First-principles data

crystal; symmetry; functional; heat of formation [eV atom⁻¹]
orthorhombic YFe6Zn6; Immm; r²SCAN; -0.03